Calculated properties

Crystal	System	Method	Remark	Result
a-Ga-Zn-O (cation ratio Ga:Zn = 5:1)	O atom (bonded to 2 Ga and 1 Zn; 2.58 Å from the defect) at an O vacancy holding one H (charge +1; as H on metal; the missing O was bonded to 3 Ga; nearest metals Ga at 1.8 Å, Ga at 2.2 Å, Ga at 2.4 Å, Ga at 3.3 Å and Ga at 3.5 Å)	LAK on r2SCAN geometries	such values missed their lab check; a learned potential made the glass	¹⁷O quadrupole coupling constant (C_Q) 4.00 MHz
a-InGaZnO₄	O atom (bonded to 3 Ga; 3.03 Å from the defect) at interstitial H (charge -1; as H on metal; nearest metals Ga at 1.6 Å, Zn at 1.7 Å, In at 2.9 Å, Zn at 3.0 Å and Zn at 3.5 Å)	HSE06 on r2SCAN geometries	such values missed their lab check; a learned potential made the glass; usually not the lowest form at this charge; includes a lasting rearrangement of the glass	¹⁷O quadrupole coupling constant (C_Q) 5.04 MHz
a-Ga-Zn-O (cation ratio Ga:Zn = 2:1)	O atom (bonded to 3 Ga; to 3 Ga and 1 Zn without the defect; 3.17 Å from the defect) at interstitial H (charge -1; as H on metal; nearest metals Zn at 1.7 Å, Zn at 1.8 Å, Zn at 1.9 Å, Ga at 3.1 Å and Ga at 3.5 Å)	LAK on r2SCAN geometries	such values missed their lab check; a learned potential made the glass; usually not the lowest form at this charge; includes a lasting rearrangement of the glass; the sign means little, as η is near 1	¹⁷O quadrupole coupling constant (C_Q) -4.07 MHz
amorphous multicomponent oxide with In, Ga and Zn cations in a mole ratio of 2:2:1	O atom (bonded to 1 In, 2 Ga and 1 Zn; 2.34 Å from the defect) at interstitial H (charge -1; as H on metal; nearest metals Ga at 1.7 Å, Zn at 1.8 Å, Zn at 2.7 Å, Ga at 3.0 Å and Ga at 3.1 Å)	DFT-r2SCAN	such values missed their lab check; a learned potential made the glass; usually not the lowest form at this charge	¹⁷O quadrupole coupling constant (C_Q) -2.09 MHz; EFG tensor asymmetry 0.06
amorphous multicomponent oxide with In, Ga and Zn cations in a mole ratio of 4:2:3	O atom (bonded to 1 In and 2 Zn; to 1 In, 1 Ga and 2 Zn without the defect; 3.91 Å from the defect) at interstitial H (charge -1; as H on metal; nearest metals Zn at 1.7 Å, In at 2.0 Å, Zn at 2.4 Å, Ga at 3.2 Å and In at 3.2 Å)	DFT-r2SCAN	such values missed their lab check; a learned potential made the glass; usually not the lowest form at this charge	¹⁷O quadrupole coupling constant (C_Q) 4.47 MHz; EFG tensor asymmetry 0.30
amorphous multicomponent oxide with In, Ga and Zn cations in a mole ratio of 2:1:2	O atom (bonded to 2 In and 1 Zn; 3.00 Å from the defect) at an O vacancy (charge +2; the missing O was bonded to 1 In, 1 Ga and 1 Zn; nearest metals Zn at 2.3 Å, Ga at 2.7 Å, In at 3.0 Å, In at 3.1 Å and Ga at 3.4 Å)	LAK on r2SCAN geometries	such values missed their lab check; a learned potential made the glass	¹⁷O quadrupole coupling constant (C_Q) 5.06 MHz
amorphous multicomponent oxide with In, Ga and Zn cations in a mole ratio of 5:1:3	O atom (bonded to 3 In; 3.15 Å from the defect) at interstitial H (charge +1; as a hydroxyl; nearest metals In at 2.6 Å, Zn at 2.6 Å, In at 2.6 Å, In at 2.6 Å and In at 2.7 Å)	HSE06 on r2SCAN geometries	such values missed their lab check; a learned potential made the glass	¹⁷O quadrupole coupling constant (C_Q) -2.98 MHz
a-In₂O₃	O atom (bonded to 4 In; 2.74 Å from the defect) at an O vacancy holding one H (charge -1; as H on metal; the missing O was bonded to 3 In; nearest metals In at 1.8 Å, In at 1.9 Å, In at 2.2 Å, In at 3.5 Å and In at 3.5 Å)	LAK on r2SCAN geometries	such values missed their lab check; a learned potential made the glass; it may ionize in a larger cell; metals trap two of the electrons, and in HSE06 such forms are almost never as stable as charge +1	¹⁷O quadrupole coupling constant (C_Q) -2.50 MHz
amorphous In-Ga oxide (In:Ga = 1:5)	O atom (bonded to 1 In and 3 Ga; 2.81 Å from the defect) at an O vacancy (charge 0; the missing O was bonded to 3 Ga; nearest metals Ga at 1.5 Å, Ga at 1.6 Å, Ga at 2.3 Å, In at 3.1 Å and Ga at 3.4 Å)	DFT-r2SCAN	such values missed their lab check; a learned potential made the glass	¹⁷O quadrupole coupling constant (C_Q) -0.81 MHz; EFG tensor asymmetry 0.54
amorphous multicomponent oxide with In, Ga and Zn cations in a mole ratio of 2:1:3	O atom (bonded to 2 Ga and 1 Zn; 3.89 Å from the defect) at an O vacancy holding two H (charge +2; as one H on metal and a hydroxyl; the missing O was bonded to 1 In and 3 Zn; nearest metals Zn at 1.7 Å, Zn at 2.2 Å, Zn at 2.2 Å, In at 2.5 Å and Zn at 3.0 Å)	HSE06 on r2SCAN geometries	such values missed their lab check; a learned potential made the glass	¹⁷O quadrupole coupling constant (C_Q) 4.96 MHz
amorphous multicomponent oxide with In, Ga and Zn cations in a mole ratio of 1:3:6	O atom (neighbours Ga at 1.82 Å (which has 4 O), Zn at 1.95 Å (4 O), Zn at 1.99 Å (4 O); 2.77 Å from the defect) at an O vacancy (charge +2; the missing O was bonded to 1 In, 2 Ga and 1 Zn; nearest metals Zn at 2.3 Å, In at 2.6 Å, Ga at 2.8 Å, Ga at 2.9 Å and Ga at 3.1 Å)	DFT-r2SCAN	such values missed their lab check; a learned potential made the glass; the sign means little, as η is near 1	¹⁷O quadrupole coupling constant (C_Q) -3.43 MHz; EFG tensor asymmetry 0.95
amorphous In-Ga-Zn oxide (In:Ga:Zn = 4:1:1)	O atom (bonded to 3 In and 1 Ga; 2.52 Å from the defect) at an O vacancy holding one H (charge -1; as H on metal; the missing O was bonded to 2 In and 2 Ga; nearest metals Ga at 1.8 Å, Ga at 2.2 Å, In at 2.3 Å, In at 2.3 Å and Ga at 3.4 Å)	LAK on r2SCAN geometries	such values missed their lab check; a learned potential made the glass; the structure isn't a minimum in HSE06; it may ionize in a larger cell; metals trap two of the electrons, and in HSE06 such forms are almost never as stable as charge +1	¹⁷O quadrupole coupling constant (C_Q) 2.39 MHz
amorphous multicomponent oxide with In, Ga and Zn cations in a mole ratio of 1:1:2	O atom (bonded to 1 Ga and 2 Zn; 2.88 Å from the defect) at an O vacancy holding one H (charge +1; as H on metal; the missing O was bonded to 1 In, 1 Ga and 2 Zn; nearest metals Zn at 1.9 Å, Ga at 1.9 Å, In at 2.2 Å, Zn at 2.4 Å and In at 3.4 Å)	HSE06 on r2SCAN geometries	such values missed their lab check; a learned potential made the glass	¹⁷O quadrupole coupling constant (C_Q) 4.85 MHz
a-In-Ga-O (cation ratio In:Ga = 1:1)	O atom (bonded to 4 In; 2.75 Å from the defect) at interstitial H (charge -1; as a hydroxyl; nearest metals Ga at 2.5 Å, In at 2.6 Å, In at 2.8 Å, In at 2.9 Å and In at 3.0 Å)	DFT-r2SCAN	such values missed their lab check; a learned potential made the glass; metals trap two of the electrons, and in HSE06 such forms are almost never as stable as charge +1; includes a lasting rearrangement of the glass	¹⁷O quadrupole coupling constant (C_Q) -1.69 MHz; EFG tensor asymmetry 0.80
amorphous multicomponent oxide with In, Ga and Zn cations in a mole ratio of 3:1:2	O atom (bonded to 2 In and 1 Ga; 3.53 Å from the defect) at interstitial H (charge +1; as a hydroxyl; nearest metals Ga at 2.7 Å, In at 2.8 Å, In at 2.8 Å, In at 2.8 Å and Zn at 2.9 Å)	DFT-r2SCAN	such values missed their lab check; a learned potential made the glass; includes a lasting rearrangement of the glass	¹⁷O quadrupole coupling constant (C_Q) 4.25 MHz; EFG tensor asymmetry 0.18
amorphous multicomponent oxide with In, Ga and Zn cations in a mole ratio of 2:1:1	O atom (bonded to 4 In; 3.66 Å from the defect) at interstitial H (charge +1; as a hydroxyl; nearest metals Ga at 2.5 Å, Zn at 2.6 Å, In at 2.7 Å, Zn at 2.8 Å and In at 3.0 Å)	DFT-r2SCAN	such values missed their lab check; a learned potential made the glass; includes a lasting rearrangement of the glass	¹⁷O quadrupole coupling constant (C_Q) 3.21 MHz; EFG tensor asymmetry 0.89
a-In-Ga-O (cation ratio In:Ga = 3:1)	O atom (bonded to 2 In and 1 Ga; 2.86 Å from the defect) at an O vacancy (charge +2; the missing O was bonded to 1 In and 2 Ga; nearest metals Ga at 2.1 Å, In at 2.3 Å, Ga at 2.8 Å, In at 3.4 Å and Ga at 3.4 Å)	LAK on r2SCAN geometries	such values missed their lab check; a learned potential made the glass; includes a lasting rearrangement of the glass	¹⁷O quadrupole coupling constant (C_Q) 5.85 MHz
amorphous In-Ga-Zn oxide (In:Ga:Zn = 3:2:1)	O atom (bonded to 3 In and 1 Ga; 3.49 Å from the defect) at interstitial H (charge +1; as a hydroxyl; nearest metals In at 2.4 Å, In at 2.6 Å, Ga at 2.6 Å, Ga at 2.6 Å and Zn at 2.7 Å)	LAK on r2SCAN geometries	such values missed their lab check; a learned potential made the glass; the sign means little, as η is near 1	¹⁷O quadrupole coupling constant (C_Q) 1.64 MHz
amorphous multicomponent oxide with In, Ga and Zn cations in a mole ratio of 1:3:2	O atom (bonded to 2 Ga and 1 Zn; 3.61 Å from the defect) at interstitial H (charge -1; as H on metal; nearest metals Ga at 1.5 Å, Zn at 2.6 Å, Ga at 3.0 Å, Ga at 3.0 Å and Ga at 3.1 Å)	HSE06 on r2SCAN geometries	such values missed their lab check; a learned potential made the glass; usually not the lowest form at this charge	¹⁷O quadrupole coupling constant (C_Q) 5.07 MHz
a-In-Ga-O (cation ratio In:Ga = 1:2)	O atom (bonded to 2 In and 2 Ga; 3.59 Å from the defect) at an O vacancy (charge +2; the missing O was bonded to 1 In and 2 Ga; nearest metals Ga at 2.1 Å, In at 2.1 Å, Ga at 2.2 Å, Ga at 2.6 Å and Ga at 3.4 Å)	LAK on r2SCAN geometries	such values missed their lab check; a learned potential made the glass; includes a lasting rearrangement of the glass	¹⁷O quadrupole coupling constant (C_Q) 3.34 MHz
amorphous In-Zn oxide (In:Zn = 2:1)	O atom (bonded to 4 In; 2.90 Å from the defect) at an O vacancy (charge +2; the missing O was bonded to 4 In; nearest metals In at 2.0 Å, In at 2.1 Å, In at 2.3 Å, In at 2.6 Å and In at 3.4 Å)	LAK on r2SCAN geometries	such values missed their lab check; a learned potential made the glass	¹⁷O quadrupole coupling constant (C_Q) 1.72 MHz